{"formula": "CH₃CH₂CH₃* dissociation to CH₃CH₂CH₂* + H* over Si-terminated HfSi(210) (lattice constants b < c < a)", "xc": "rev-vdW-DF2", "d(C–H) at the transition state for the bond being cleaved [Å]": 1.66, "TS imaginary mode frequency with a frozen slab (absolute value) [cm⁻¹]": 968, "q_ads(TS), net Bader charge [e]": -0.55, "zero-point energy contribution to the forward activation barrier [eV]": -0.17}
{"formula": "CH₃C(C)NCHCHN* → CH₃CC* + NCHCHN* on Al/Ni-terminated NiAl(110)", "xc": "rev-vdW-DF2", "d(C–N) at the transition state for the bond being cleaved [Å]": 1.96, "TS imaginary mode frequency with a frozen slab (absolute value) [cm⁻¹]": 366, "q_ads(TS), net Bader charge [e]": -3.53, "zero-point energy contribution to the forward activation barrier [eV]": -0.09}
{"formula": "the reaction CHCHCHCHCHC* → CHCHCCHCHC* + H* on Ni(111)", "xc": "r²SCAN+rVV10//rev-vdW-DF2", "remark": "not checked against measurements", "surface reaction energy ΔE, each adsorbate in its own cell [eV]": 0.10}
{"formula": "bare W(100)", "case": "one impact of a neutral 25 eV He atom, incident along the normal, on a line that passes 1.46 Å from W at the top and 1.59 Å from W at the top, slab at 0 K, depths below the host's highest atom, negative above it", "xc": "r²SCAN molecular dynamics", "remark": "one trajectory, not a mean", "projectile kinetic energy at 12.5 fs [eV]": 11.52, "projectile kinetic energy at 15.7 fs [eV]": 14.62, "projectile kinetic energy at 34.3 fs [eV]": 12.29, "projectile kinetic energy at 44.2 fs [eV]": 0.75, "projectile kinetic energy at 52.7 fs [eV]": 12.23, "projectile kinetic energy at 78.7 fs [eV]": 9.86}
{"formula": "Cu2O(100) with 5.6 bridging OH per nm² (a model of copper's native oxide)", "case": "reaction HfCl4 → HfCl3* + Cl* at a full inhibitor layer of acetylacetone (enol) (bound by Hacac + OH* → C5H7O2* + H2O; 2.8 per nm²), 1.43 nm² cell, gas at 10 Pa", "xc": "transition-state theory on rev-vdW-DF2//r²SCAN+rVV10", "remark": "not checked against measurements; from a constrained structure, not a true saddle; the top may be a constrained point on the way into the layer; with estimated vibrations", "base-10 logarithm of the unimolecular rate constant from the adsorbed state in s⁻¹ at 250 °C": 6.5}
{"formula": "SiHF₃(a) → SiF₃(a) + H(a) on the Mo(110) facet", "xc": "rev-vdW-DF2", "remark": "not checked against measurements", "surface reaction energy ΔE, each adsorbate in its own cell [eV]": -1.62}
{"formula": "low quartz (SiO₂)", "case": "N_O–Mg_Si pair, charge 0, spin 1/2, about C1 symmetry, nucleus: O with 1 N at 1.34 Å and 1 Si at 1.71 Å, 1.34 Å from the atom with the most spin", "xc": "PBEsol on HSE06 geometries", "isotropic part of the ¹⁷O hyperfine tensor [MHz]": -15.9, "axial component of the ¹⁷O hyperfine tensor, (A∥ − A_iso)/2 [MHz]": -39.5, "¹⁷O NQCC [MHz]": -11.8, "spin density integrated over the atom's Voronoi cell [electrons]": 0.228}
{"formula": "amorphous InGaZnO₄ generated with a cooling rate of 270 K/ps", "case": "O atom (bonded to 2 In, 1 Ga and 1 Zn; 3.56 Å from the defect) at interstitial H (charge -1; as H on metal; nearest metals Ga at 1.7 Å, Ga at 1.8 Å, Ga at 2.5 Å, In at 2.8 Å and Ga at 3.2 Å)", "xc": "r²SCAN", "remark": "not checked against measurements; a learned potential made the glass; usually not the lowest form at this charge; includes a lasting rearrangement of the glass; without the cell's charged background, about 0.2 eV higher per unit of positive charge; with the core hole its sign may differ", "initial-state ΔBE(O 1s) vs. the O mean in the defect-free film [eV]": -0.16, "initial-state contribution to the O 1s binding energy shift, referenced to the same atom with no defect present [eV]": -0.09}
{"formula": "intermetallic CaPtIn₂", "sg": "Cmcm, #63", "case": "DFT-r2SCAN optimised structure, a_0 < c_0 < b_0", "xc": "r²SCAN", "a-axis ρ₀λ figure of merit in the constant-mean-free-path approximation [×10⁻¹⁶ Ω m²]": 15.3, "(ρ₀λ)_b, constant mean free path [×10⁻¹⁶ Ω m²]": 22.3, "resistivity–mean free path product for transport along c, constant-λ approximation [×10⁻¹⁶ Ω m²]": 12.1, "constant-mean-free-path ρλ (harmonic mean over the three principal axes) [×10⁻¹⁶ Ω m²]": 15.5}
{"formula": "reaction MeCpH* → (MeCp)* + H* on Al/Sc-terminated Al3Sc(111)", "case": "MeCpH: 1-methylcyclopentadiene", "xc": "optB88-vdW//rev-vdW-DF2", "remark": "not checked against measurements", "surface reaction energy ΔE, each adsorbate in its own cell [eV]": -0.82}
{"formula": "a-InGaZnO (In:Ga:Zn = 5:1:3)", "case": "Zn atom (bonded to 5 O; 3.52 Å from the defect) at an O vacancy (charge +2; the missing O was bonded to 3 In; nearest metals In at 2.1 Å, In at 2.4 Å, In at 2.5 Å, Ga at 3.1 Å and Zn at 3.5 Å)", "xc": "LAK on r²SCAN geometries", "remark": "such values missed their lab check; a learned potential made the glass", "C_Q(⁶⁷Zn) [MHz]": 20.4}
{"formula": "beta-Si₃N₄", "case": "Hᵢ–C_Si pair, M_tot = 1 μ_B at q = -2, M_tot = 0 μ_B at q = -3, metastable state at q = -3", "xc": "HSE", "remark": "it has rearranged away from the named sites; one charge is never the lowest (negative U); such barriers missed their lab check, and real ones can be far lower", "electron capture barrier E_b (classical, CCD, initial charge state q = -2) [eV]": 0.04, "activation barrier for capture of an electron at charge -2, Marcus model [eV]": 0.02, "E_b (Marcus), hole capture, q = -3 [eV]": 0.85}
{"formula": "Si", "sg": "Fd3̄m, #227", "case": "30° Shockley partial dislocation with an Ta interstitial, Burgers vector 1/6⟨112⟩, line along ⟨110⟩, glide plane (111), core structure: glide set, with its core atoms paired along the line, one defect per 15.4 Å of line", "xc": "HSE06 on r²SCAN geometries", "remark": "the same calculation in r2SCAN missed its lab check", "segregation energy to the dislocation with E_F at VBM + 0.16 eV, sign chosen so that positive means attraction [eV]": 0.12, "segregation energy to the dislocation with E_F at VBM + 1.11 eV, sign chosen so that positive means attraction [eV]": 0.19}
{"formula": "cleavage of hydrogen from surface-bound CH₂CNH, with CH₂CN and H both staying adsorbed, on RuAl(100) terminated by aluminum", "xc": "harmonic transition-state theory on r²SCAN+rVV10//rev-vdW-DF2", "remark": "the same calculation in rev-vdW-DF2 missed its lab check on barriers", "200 °C forward rate constant, log10(k/s⁻¹)": -3.4, "300 °C forward rate constant, log10(k/s⁻¹)": -0.4, "400 °C forward rate constant, log10(k/s⁻¹)": 1.8, "log10 k_b (s⁻¹ per site, unit coverages) at 300 °C": 0.1, "log10 of the reaction probability per incident gas molecule at 300 °C": 0.0}
{"formula": "one K atom on free-standing monolayer h-BN with a four-atom hole (one B and its three neighbours)", "xc": "r²SCAN+rVV10", "remark": "not checked against measurements", "permeation barrier across the sheet, referenced to the landing site [eV]": 2.63}
{"formula": "Si(OSiH₃)₂F-OSiH₃ + 2 HF reaction (aqueous, Si-O cleavage, SiO₂ cluster model)", "case": "3 additional explicit water molecules, 1 M preassociated etchant, associative pathway", "xc": "PBE0-D3(BJ)/SMD//B3LYP-D4", "remark": "this method missed its lab check", "relative Gibbs energy of the post-reaction complex (25 °C, separated reactants as zero) [kJ mol⁻¹]": 29.6}